Simulation summary

crystal & symmetry & case & functional & remark & result \\
\hline
Y$_{2}$Cr$_{2}$CSi$_{2}$ & C2/m & (100) slab, thickness t = 8.5 Å & r2SCAN & - & γ$_{surf}$ 1.98 J/m2 \\
YScCSe & R3m & (11-20) surface, 3.6 Å film & EV93 & - & calculated E$_{g}$ 1.27 eV \\
SrIr$_{2}$O$_{6}$ (strontium iridium oxide) & P$\bar{3}$1m & - & MS0 & - & electronic DOS in a window of about ±0.4 eV centered on the Fermi energy 0.716 states/eV per atom; largest atomic spin magnetic moment 0.000 μB \\
Co$_{2}$HfSi$_{2}$ (cobalt hafnium silicide) & I4/mmm & Hf-site Na (Na$_{\mathrm{Hf}}$), 1/5 substitution & HSE06 & doubtful: it includes the strain energy of another functional's geometry & ΔE$_{sub}$ 3.00 eV \\
intermetallic CoCuAl$_{5}$ & R3m & (11$\bar{2}$0) slab, thickness t = 4.2 Å & PBEsol & - & electronic DOS in a window of about ±0.2 eV centered on the Fermi energy 0.563 states/eV per atom; largest atomic spin magnetic moment 1.400 μB \\
Sn4GeTe5 & R-3m & (11-20) surface, 6.6 Å film & HISS & doubtful: it includes the strain energy of another functional's geometry & γ$_{surf}$ 0.39 J/m2 \\
In2Se & - & (001) film, about 9 Å thick & r2SCAN & - & electronic DOS in a window of about ±0.2 eV centered on the Fermi energy 0.378 states/eV per atom \\
Mg$_{2}$CdZn$_{2}$S$_{5}$ (magnesium cadmium zinc sulfide) & I$\bar{4}$m2 & (100) slab, thickness t = 7.8 Å & PBEsol+U & doubtful: it includes the strain energy of another functional's geometry & γ$_{surf}$ 0.53 J/m2 \\
intermetallic FePd$_{5}$ & - & (010)-cut slab, thickness ≈ 11 Å, Pt substituted for the outermost Pd & PBEsol+DMFT & - & maximum long-time d-shell magnetic moment in the paramagnetic phase 2.961 μB; maximum equal-time d-shell moment 3.085 μB \\
Rb$_{2}$CaZn$_{2}$Se$_{4}$ (rubidium calcium zinc selenide) & C2/m & - & r2SCAN & - & calculated largest gap near E$_{F}$ 2.337 eV; calculated electronic gap between occupied and empty levels 2.337 eV \\
RbAg$_{3}$Te$_{2}$ (rubidium silver telluride) & P$\bar{3}$m1 & neutral Rb vacancy defect (v$_{\mathrm{Rb}}$), 36 atoms per supercell & BLYP & - & calculated largest gap near E$_{F}$ 2.081 eV; calculated electronic gap between occupied and empty levels 0.000 eV \\
ThSb & Pm-3m & (110) surface, 16.2 Å film & r2SCAN & - & γ$_{surf}$ 0.76 J/m2 \\
intermetallic Pd$_{12}$CuSn$_{6}$ & R$\bar{3}$ & neutral N in an interstitial position (N$_{\mathrm{i}}$), 38 atoms per supercell & PBEsol & - & electronic DOS in a window of about ±0.4 eV centered on the Fermi energy 0.363 states/eV per atom \\
In2GaAl2As5 & C2 & (100) surface, 4.6 Å film & r2SCAN & - & γ$_{surf}$ 1.08 J/m2 \\
LaYPd2 & P4/mmm & neutral H interstitial, 32-atom cell & HSE06 & - & electronic DOS in a window of about ±0.4 eV centered on the Fermi energy 0.608 states/eV per atom \\
PdTi2Ge2 & P4/mbm & (100) surface, 12.8 Å film & r2SCAN & - & workfunction 3.70 eV \\